Crystal; Case; Theory; Remark; Result
anatase polymorph of TiO2 with 1 Ga and 1 Sb incorporated substitutionally at Ti sites for every 8 formula units; lowest arrangement found, stress-free; HSE06 on r2SCAN+rVV10 geometries; "the same calculation in r2SCAN+rVV10 missed its lab check; these methods wrongly put other TiO2 phases below rutile"; energy with the rutile phase taken as zero -15.3 meV per formula unit
amorphous mixed oxide of indium, gallium and zinc in the atomic proportions 1:3:2; "10 O atoms (those within 4 Å of the defect) at an O vacancy (charge 0; the missing O was bonded to 2 Ga and 1 Zn; nearest metals Ga at 1.6 Å, Ga at 1.7 Å, Zn at 1.8 Å, Ga at 3.7 Å and Zn at 3.9 Å)"; DFT-r2SCAN; "not checked against measurements; a learned potential made the glass"; average initial-state O 1s BE shift vs. the same atoms in the defect-free cell 0.02 eV